First-principles data

Q: What does GGA-PBEsol give for Ga5AlP3N3 (space group Cm, #8)?
A: The energy of mixing from Ga5AlN6 and Ga5AlP6 in the Cm structure is 167.4 meV/atom.